Computed values

potassium selenocyanate in P21/c
functional: r2SCAN+rVV10
electron mass (at 10° from a): 0.78 m_e
electron mass (at 10° from the normal to the ab plane): 1.0 m_e
electron mass (along b): 1.0 m_e